Simulation summary

Task: estimate the r2SCAN+rVV10 result for cobalt-site ruthenium in cubic TiMnCo4 (No. 216) (site fraction 1/16) (remark: doubtful).
Answer: density of states within about 0.4 eV of the Fermi level 0.860 states/eV per atom, spin polarisation near the Fermi level -52.61 %, net spin moment of the cell 36.8 μB and largest spin moment on one atom 3.803 μB